Calculated properties

Calculations on a neutral missing Pt atom (4-fold site) in orthorhombic ZnPt3O6 (Cmmm, orthorhombic) (vs. pure elements, 30 atoms/cell) with r2SCAN yield a ΔEf of 3.05 eV. With optB88-vdW, we obtain for Se-site Br (site 1 of 3) in trigonal PdTeSe (P3m1, trigonal) (site fraction 1/12) a density of electronic states g(E) within roughly 0.4 eV on either side of the Fermi level of 0.480 states/eV per atom.